Computed values

MACE-MPA-0 (machine-learned potential) gives Hg2Mg6S7Se (space group P3m1) a volume of 24.6 Å³ per atom.